{"compound": "PbZnTe2", "space_group": "P-4m2", "method": "DFT (LDA)", "calculated min. direct gap [eV]": 1.318}